Crystal  System  Theory  Remark  log₁₀ k<sub>ub</sub> (s⁻¹), upper bound at T = 300 °C and p(N<sub>2</sub>) = 100 Pa
the gas-phase reaction Ru(cymene)(tmm) → Ru(tmm) + cymene  cymene: p-cymene, tmm: trimethylenemethane  a collision-limit estimate on r2SCAN-D4//PBE0-D3(BJ) with Lindemann falloff  not checked against measurements  -8.1
gas-phase reaction Al(N(CH3)2)Br2 → Al(CH3NCH2)Br2 + H  -  a collision-limit estimate on PBE0-D3(BJ) with Lindemann falloff  not checked against measurements  -15.8
the gas-phase reaction Al(CH3CH(CH2)CH3)2(CH2CHCH2) → AlH(CH3CH(CH2)CH3)(CH2CHCH2) + CH3C(CH2)CH3  -  transition-state theory on CCSD(T)//PBE0-D3(BJ) with Lindemann falloff  the same calculation in ωB97M-V missed its lab check on main-group rates; a bond opens before this saddle, over an unknown barrier  2.9
the gas-phase reaction BH2OH → BH2O + H  -  a collision-limit estimate on ωB97M-V//PBE0-D3(BJ) with Lindemann falloff  not checked against measurements  -24.1